ωB97M-V//r²SCAN+rVV10 gives the etch reaction MgF2(s) + 2 NH3(g) → Mg(NH2)2(g) + 2 HF(g) of MgF2 bulk (P42/mnm) (remark: only r2SCAN+rVV10 has a lab check's verdict) an energy of the overall reaction per atom removed of 6.76 eV.
LC-ωPBE-D3(BJ)/SMD//B3LYP-D4 with no outer waters predicts that the reaction [Au(C2H3O2)(H2O)] + C2H3O2⁻ ⇌ [Au(C2H3O2)2]⁻ + H2O in aqueous solution (ligand, in any protonation state: acetate) (remark: the same calculation in ωB97M-V/SMD missed its lab check; the method's mean absolute error on like measurements is 10.4 log units) has a log₁₀ K_bind (25 °C) of 7.4.
r²SCAN+rVV10 predicts that an O atom (bonded to C, and to Si of the surface) of intact adsorbed acetic acid on bare 4H-SiC(11-20) (coverage 0.93 per nm²) (remark: at best metastable, as a reacted form is lower) has an O-C bond distance of 1.40 Å, an O(adsorbate)-Si(surface) bond distance of 1.69 Å and a vertical position with respect to the top non-H surface atom prior to adsorption of 1.2 Å.
HSE06 on r²SCAN geometries predicts that a Zn atom (bonded to 4 O; to 5 O without the defect; 3.69 Å from the defect) at an O vacancy (charge 0; the missing O was bonded to 1 In, 2 Ga and 1 Zn; nearest metals In at 1.6 Å, Ga at 1.6 Å, Ga at 2.7 Å, Zn at 3.1 Å and Ga at 3.2 Å) in amorphous 3:2:1 indium-gallium-zinc oxide (remark: such values missed their lab check; a learned potential made the glass; the structure isn't a minimum in HSE06) has a ⁶⁷Zn quadrupole coupling constant (C_Q) of 23.6 MHz.
r²SCAN ΔSCF on r²SCAN+rVV10 geometries predicts that an O atom (bonded to C) of intact adsorbed CO2 on aminated monoclinic HfO2(001), with 3.8 bridging NH2 and 3.8 bridging OH per nm² (coverage 0.95 per nm²) (remark: not checked against measurements; the surface is metastable, as it has a lower form; at best metastable, as a reacted form is lower) has an O 1s binding energy shift relative to O bonded to C in gas-phase CO2 of -5.76 eV, an O 1s binding-energy shift excluding final-state relaxation, relative to O bound to C in gaseous CO2 of -3.47 eV and a screening contribution to the O 1s binding energy shift with respect to O bound to C in gaseous CO2 of -2.29 eV.
PBEsol on HSE06 geometries predicts that the carbon-gallium pair (C_O–Ga_Al) in sapphire (aluminum(III) oxide) (charge -1, spin 1/2, about C1 symmetry, nucleus: Al with 5 O at 1.85 to 2.10 Å and 1 C at 1.98 Å, 1.98 Å from the atom with the most spin) has an aluminum-27 nuclear quadrupole coupling eQV_zz/h of -10.8 MHz and a site spin magnetisation (Voronoi-cell integration) of 0.026 electrons.
PBEsol predicts that Cr migration by the interstitial mechanism in zinc-blende GaP (F-43m) (path: the lowest for long-range travel, charge +1) (remark: not checked against measurements) has a ΔP_min, lowest principal value of the transition-state elastic dipole tensor less the orientational average of the ground-state one (P > 0 for expansion) of 1.0 eV, a middle principal value of the elastic dipole difference between the transition state and the orientational average of the ground state, positive for expansion of 4.3 eV and a maximum eigenvalue of the elastic dipole difference P_saddle − ⟨P_gs⟩, with ⟨ ⟩ the average over orientations (positive = expansive) of 4.3 eV.
r²SCAN+rVV10 gives a C atom (in a molecule with no bond to the surface; bonded to 2 H, N and C; one of 2 alike) of intact adsorbed ethylenediamine on α-cristobalite SiO2(101) with 4.9 single silanols per nm² (coverage 0.61 per nm²) a C-H bond distance of 1.09 Å, a C-N bond distance of 1.47 Å, a C–C bond length of 1.53 Å and a vertical position with respect to the top non-H surface atom prior to adsorption of 2.5 Å.
RPBE on r²SCAN geometries predicts that zinc diffusing by the vacancy mechanism in iridium monosilicide (Pnma, orthorhombic) (Si-substitutional, in a pair with V_Si, axes chosen so that c > a > b) (remark: the same calculation in r2SCAN missed its lab check) has a Q at fixed vacancy concentration of 0.71 eV.
ωB97M-V/SMD//B3LYP-D4 gives acidic Si–O hydrolysis (cluster: Si(OH)3-OSi(OH)2F, model for: SiO2, etchant: aq. H3O⁺) (with 3 extra explicit water molecules and 1 M etchant, via an associative route) (remark: this method missed its lab check; a structure keeps a stray imaginary mode; probably too high, as the hydronium must stay beside the bond) an E_elec of the Si–O cleavage/H-transfer transition state TS3 relative to the sum of the isolated reactant energies of 18.9 kJ mol⁻¹.
r2SCAN gives a fluorine interstitial defect (F_i) in tungsten silicide (I4/mmm, tetragonal) (another low-energy site, F with 1 Si and 2 W neighbors, 1.04 Å from the nearest ideal Si lattice position) a d_min(F-Si) of 1.69 Å and a d_min(F-W) of 2.14 Å.
PBEsol on r²SCAN+rVV10 geometries predicts that a perovskite BaTiO3/BaSnO3 (001) superlattice (3 and 1 cation planes in turn, stress-free, space group Amm2, pseudocubic axes a ≤ b) (remark: not checked against measurements) has a mean Born dynamical charge of tin in the a direction of 4.45 e, an average Born effective charge of Sn along the b axis of 4.45 e, a site-averaged BEC of Sn along c of 5.54 e, a mean Born dynamical charge of oxygen in the a direction of -2.72 e, an average Born effective charge of O along the b axis of -2.72 e and a site-averaged BEC of O along c of -2.94 e.
HSE06 on r²SCAN geometries gives an O atom (bonded to 3 In and 1 Ga; 3.43 Å from the defect) at interstitial H (charge -1; as a hydroxyl; nearest metals In at 2.5 Å, In at 2.5 Å, In at 2.8 Å, In at 3.0 Å and In at 3.3 Å) in amorphous indium-gallium oxide (3:1 In:Ga) (remark: such values missed their lab check; a learned potential made the glass; it may ionize in a larger cell; metals trap two of the electrons, and in HSE06 such forms are almost never as stable as charge +1; includes a lasting rearrangement of the glass) a ¹⁷O quadrupolar coupling constant C_Q of -3.18 MHz.
RPBE//rev-vdW-DF2 predicts that the elementary step SiH3Cl* → SiH3* + Cl* on the Co/Si-terminated CoSi(100) surface precovered by 2.6 acac nm⁻² (1.56 nm² cell, acac: acetylacetonate) (remark: the barrier may be too high, as the path starts above the reactants' lowest state) has an activation barrier for the back reaction starting from separately adsorbed products of 0.86 eV and an energy of the activated complex relative to the reactant in the gas phase of 1.31 eV.
r²SCAN+rVV10 gives a Si dangling-bond centre with three Si neighbours near the interface of SiO2 and Si0.75Ge0.25(001) strained to Si (0.8 Å into the Si0.75Ge0.25 from interface 2, total charge 0, reaction: Si-H + NH3 → Si-NH2 + H2) (remark: one path at one site in one model; not checked against measurements) an initial-state energy relative to the isolated neutral passivated site and gas-phase NH3 of 0.31 eV, an E(TS) w.r.t. isolated passivated site (q = 0) + gas-phase NH3 of 1.34 eV and a final-state energy relative to the isolated neutral passivated site and gas-phase NH3 of 0.38 eV.
HSE06 predicts that substitutional cobalt on the gallium site (Co_Ga) in beta-gallium sesquioxide (gallium site having 6 oxygen neighbours, mean distance 2.00 Å, excess of spin-up over spin-down worth 1 μB at charge +1 and 0 μB at charge 0) (remark: the spin is unsure; such values missed their lab check) has a relaxation energy in charge state +1, from the equilibrium geometry of charge state 0 of 0.68 eV, a Huang–Rhys factor for lattice relaxation after the charge-state change 0 → +1, evaluated in charge state +1 of 11, an effective vibrational energy ħΩ of the charge +1 state along the +1/0 configuration coordinate of 52 meV, a relaxation energy in charge state 0, from the equilibrium geometry of charge state +1 of 0.71 eV, a Huang–Rhys factor for lattice relaxation after the charge-state change +1 → 0, evaluated in charge state 0 of 11 and an effective vibrational energy ħΩ of the charge 0 state along the +1/0 configuration coordinate of 54 meV.
optB88-vdW//rev-vdW-DF2 predicts that surface Ni(CO)4 splitting into Ni(CO)3 and CO, all adsorbed, on Ni/Si-terminated NiSi(111) precovered with 6.9 CO per nm² (supercell area of 1.16 nm²) (remark: the same calculation in rev-vdW-DF2 missed its lab check on clean surfaces' barriers; the surface itself rearranges; the layer rearranges into a higher form than its reference, and a lower one may exist; it binds differently on the clean surface; the clean surface's value is doubtful) has a ΔΔE_TS (covered − clean, each vs. gas phase) of 0.69 eV.
BEEF-vdW on rev-vdW-DF2 geometries predicts that an ordered monolayer of the thiol C10H5F17S (R-SH → RS* + ½ H2, R = 1H,1H,2H,2H-perfluorodecyl) on clean Ta-terminated θ-TaN(0001) (3.84 molecules/nm², 2 per cell) (remark: this kind of calculation missed its lab check; such changes were mostly too negative) has a ΔΦ of -0.04 eV.
ωB97M-V/SMD//B3LYP-D4 predicts that the aqueous cleavage of the Ge-Ge bond of GeH2-Ge on an edge of a ten-atom cage cut from germanium and capped with H, as on a (100) face (a cluster model of germanium) by water (3 additional explicit water molecules, pure water, direct pathway without an adduct) (remark: this method missed its lab check; rough, as its top isn't a saddle; ωB97M-V's barriers for Ge and SiGe are far above those from measured etch rates) has a maximum Gibbs energy rise from the reactants or any minimum to a later transition state at 25 °C of 164.6 kJ mol⁻¹ and a decadic logarithm of the Eyring–Polanyi rate per bond in s⁻¹ at 25 °C in neat water of -16.0.
r²SCAN with HSE06 band edges gives interstitial W in Ga7AlAs8 (F-43m) (an ordered alloy) (remark: a lower state may be missing; a further charge may be stable) a highest stable charge state of 2 e and a minimum stable charge q_min of 0.00 e.
transition-state theory on RPBE with r²SCAN+rVV10's prefactor gives a single Co adatom on Ta(110) with Si in a quarter of its top layer (remark: not checked against measurements; the adatom is metastable, as it's lower once it enters or rearranges the surface; probably depends on the cell's size; the added element's arrangement is assumed) a jump rate per path along the easiest diffusion direction at 25 °C of 1.1e-06 s⁻¹, a jump rate per path along the easiest diffusion direction at 100 °C of 0.0068 s⁻¹, a jump rate per path along the easiest diffusion direction at 250 °C of 140 s⁻¹ and a jump rate per path along the easiest diffusion direction at 400 °C of 34000 s⁻¹.
ωB97M-V/SMD//B3LYP-D4 predicts that the aqueous cleavage of the Sn-O bond of Sn(CH3)2(OH)-OSn(OH)2CH3 (a cluster model of a tin-oxo resist) by F⁻ (3 additional explicit water molecules, 1 M etchant, pathway in which the metal first binds the incoming group) (remark: this method missed its lab check; includes the metal's uptake of water; the metal may hold too few waters; forms with a further bridge, which can be much lower, were left out) has a relative electronic energy of the pre-reactive complex (separated reactants set to zero) of -73.1 kJ mol⁻¹, a ΔE_elec(TS1), Sn–F forms and Sn–O breaks, referenced to separated reactants of -60.5 kJ mol⁻¹, an electronic energy of the intermediate (bond intact, new non-water ligand on the metal) relative to separated reactants of -96.5 kJ mol⁻¹ and an electronic energy ΔE of the product complex referenced to the free reactants of -78.1 kJ mol⁻¹.
PBEsol on HSE06 geometries gives the silicon-hydrogen pair (Si_Y–H_i) in bixbyite yttrium sesquioxide (S = 1/2 center of charge +1 and roughly C1 symmetry, on the Y site coordinated by 6 O at 2.28 Å on average) (remark: this charge is never the stable one) a total spin-up minus spin-down population of the H atoms of 0.24 electrons, a total spin-up minus spin-down population of the O atoms of 0.38 electrons, a total spin-up minus spin-down population of the Si atoms of 0.35 electrons and a total spin-up minus spin-down population of the Y atoms of 0.04 electrons.
r²SCAN on r²SCAN+rVV10 geometries predicts that an S atom (bonded to H and C, and to Ti of the surface) of intact adsorbed MeSH on bare anatase TiO2(101) (coverage 0.86 per nm²) has a Q_Bader of S (ground state) of -0.04 e, a Bader charge of S with the core hole (hole charge included) of -0.06 e and a Bader electrons gained by the adsorbate upon core-hole creation (overestimates the charge transfer) of 0.18.
TASK on r²SCAN+rVV10 geometries gives a shorted metal-ferroelectric-metal structure of Pca2_1 ZrO2(001) with W(110) as top and bottom electrodes (N = 8 cation planes, bcc W electrodes strained to the film lattice, abrupt monodomain model, P from the cubic (Fm-3m) fluorite reference, top interface modified by −1/2 O and +1/2 F per outermost cation, P toward the top interface) (remark: the same calculation in HSE06 missed its lab check) a conduction-band offset from the electrode Fermi level (P away from the interface) of 1.88 eV, an electron SBH at the interface on the head side of the polarization vector of 1.86 eV, a p-type Schottky barrier with polarisation pointing away from the interface of 3.24 eV and a hole injection barrier at the electrode to which the polarization points of 3.26 eV.
HSE06 ΔSCF on r²SCAN+rVV10 geometries gives a surface Si atom (bonded to N and 2 Si, and to O of the adsorbate; 1.6 Å below the adsorbate-free surface's top heavy atom) beside reacted N2O (split into N2 (with no bond to the surface) and O (on Si)) on Si(100)-(2×1), with one NH2 and one H on each dimer, and every NH2 on the same side of the row (coverage 0.85 per nm²) (remark: other products may be lower) a Si 2p3/2 core-level binding energy (CLBE, from the surface's pre-adsorption vacuum level, aligned to one measured peak) of 104.76 eV and an E_B(Si 2p3/2) − E_B(substrate Si 2p3/2) of 1.40 eV.
HSE06 on r²SCAN geometries predicts that a Zn atom (bonded to 4 O; 3.19 Å from the defect) at interstitial H (charge -1; as H on metal; nearest metals Zn at 1.6 Å, Zn at 1.7 Å, Zn at 2.9 Å, Zn at 3.1 Å and Zn at 3.2 Å) in amorphous 1:3:6 indium-gallium-zinc oxide (remark: such values missed their lab check; a learned potential made the glass; usually not the lowest form at this charge; includes a lasting rearrangement of the glass; the sign means little, as η is near 1) has a ⁶⁷Zn quadrupole coupling constant (C_Q) of -18.1 MHz.
DD-PBE0 on HSE06 geometries gives substitutional yttrium on the germanium site (Y_Ge) in rutile germanium(IV) oxide (charge 0, spin 1/2, about Cs symmetry, nucleus: O with 3 Ge at 1.87 to 1.92 Å, 2.52 Å from the atom with the most spin, mean of 2 alike) an isotropic ¹⁷O HFCC of -3.90 MHz, a ¹⁷O anisotropic hfi parameter (A∥ − a)/2 of -6.90 MHz, a nuclear quadrupole coupling constant of ¹⁷O of 7.42 MHz and a site spin magnetisation (Voronoi-cell integration) of 0.035 electrons.
HSE06 gives a palladium interstitial defect (Pd_i) in BiSbTe3 (P2/m, monoclinic) (chemically ordered alloy, elemental reservoirs (Δμ_i = 0 for all species)) (remark: an unsure finite-size correction; a lower state may be missing; a hybrid suits this metal reservoir poorly; not checked against measurements) a defect formation energy E^f for a mid-gap Fermi level of -0.19 eV, a stable charge state q at midgap E_F of 0.00 e and a formation energy E_f of the defect with charge 0 for a Fermi level at the top of the valence band of -0.19 eV.
RPBE//r²SCAN+rVV10 gives the reaction Li* + F* + NH3(g) → Li vacancy + Li(NH2)(g) + HF(g) at a top Li atom (originally bonded to 5 F) on (100) LiF (1.18 nm² supercell) (remark: r2SCAN+rVV10 missed its lab check on which materials etch) an energy of the overall reaction per atom removed of 4.87 eV.
r²SCAN+rVV10 gives the etch step (*Ge)2(*SiH)Ge• + C2F6(g) → (*Ge)2(*SiH)GeF + CF3(CF2)(g) (the dangling bond taking F from C2F6) on H-covered Si0.5Ge0.5(100) surface (2×1, 1 H on each dimer atom) (cell area 1.22 nm²) (remark: one random arrangement of the alloy) a Δμ_⊥ per cell (initial surface → TS, outward positive) of 0.00 e Å, a Hirshfeld (stockholder) charge of the reacting germanium atom in the activated complex of 0.10 e, a Hirshfeld (stockholder) charge of the reacting fluorine atom in the activated complex of -0.19 e, a Hirshfeld (stockholder) charge of the reacting carbon atom in the activated complex of 0.22 e and a post-reaction outward dipole of the simulation cell minus that of the pre-reaction surface (any gas-phase product excluded) of -0.21 e Å.
HSE06 + transition-state theory with a kT/h prefactor predicts that an As DB with one Al, one Ga and one In back bond near the Al2O3/As-terminated In0.5Ga0.5As(001) interface (1.0 Å into the In0.5Ga0.5As from interface 2, the lower As-terminated (001) face of In0.5Ga0.5As against Al2O3, total charge 0, reaction: As-H → bare As + H on a nearby anion) (remark: one path at one site in one model; may include a change elsewhere in the stack; more than one step, with one saddle converged; not checked against measurements) has a log₁₀ of the forward reaction rate (s⁻¹) including zero-point energy at 125 °C of 1.3, a log₁₀ of the forward reaction rate (s⁻¹) including zero-point energy at 400 °C of 6.3, a log10 of the backward rate constant in s⁻¹, including ZPE correction, at 125 °C of 7.0 and a log10 of the backward rate constant in s⁻¹, including ZPE correction, at 400 °C of 9.7.